Computed values

At the rev-vdW-DF2 level, TaMoSTe3 [P3m1] shows a lattice parameter along the a axis of 3.510 Å, a unit-cell parameter c of 13.63 Å, a crystallographic density Dx of 7.895 g cm⁻³, an average nearest-neighbour interatomic distance of 2.660 Å, a minimum distance from S to its nearest neighbors of 2.481 Å and a first-shell S bond distance (max.) of 2.481 Å.

At the GGA-PBEsol level, ZrTa8AlC6 [P-6m2] shows a lattice parameter along the a axis of 3.112 Å, a unit-cell parameter c of 24.86 Å, a crystallographic density Dx of 13.04 g cm⁻³, an average nearest-neighbour interatomic distance of 2.283 Å, a minimum distance from Al to its nearest neighbors of 2.861 Å and a first-shell Al bond distance (max.) of 3.112 Å.